monoclinic HfO2(-111) fluorinated to 18.3 F atoms/nm², surface Hf atom (bonded to 4 F and 4 O; 2.2 Å below the adsorbate-free surface's top heavy atom; one of 2 alike) beside intact adsorbed pyridine, areal coverage of 0.76 per square nanometer; HSE06 ΔSCF on r2SCAN+rVV10 geometries (remark: its lab check passed, but had no case like this; the surface is metastable, as it has a lower form; a bond of the surface opens; less sure for a transition metal in a compound); ΔEB(Hf 4f7/2) relative to the substrate line: 0.93 eV